DFT results

optB88-vdW//r²SCAN+rVV10 predicts that MoO2Cl2 adsorbed on a full inhibitor layer of benzenethiol (bound by PhSH + NH2* → C6H5S* + NH3; 3.4 per nm²), less one molecule per cell, on amorphous Si3N4 with 4.3 NH2 and 4.3 NH per nm² (1.16 nm² cell) (remark: not checked against measurements; one patch of a glass that a learned potential made; the slab has a lower form) has a molecular adsorption energy (negative if bound) of -1.07 eV.
HSE06-D3(BJ)//r²SCAN+rVV10 gives (3-aminopropyl)triethoxysilane adsorbed on amorphous SiO₂ with 4.1 OH/nm² (A = 1.45 nm² per cell) (remark: not checked against measurements; one patch of a glass that a learned potential made; the slab has a lower form) a molecular adsorption energy (negative if bound) of -1.82 eV.
optB88-vdW//r²SCAN+rVV10 gives methoxo(methyl)bis(methylcyclopentadienyl)hafnium adsorbed on a full inhibitor layer of butanal (bound by butanal → C4H7O* + ½ H2; 3.8 per nm²) on bare Ru(0001) slab (A = 1.57 nm² per cell) (remark: not checked against measurements) a molecular adsorption energy (negative if bound) of -1.02 eV.
r²SCAN+rVV10 gives Mo(CO)6 adsorbed on a full inhibitor layer of methanethiol (bound by MeSH → CH3S* + ½ H2; 8.1 per nm²) on bare W(110) slab (A = 1.48 nm² per cell) (remark: not checked against measurements) a molecular adsorption energy (negative if bound) of -0.44 eV.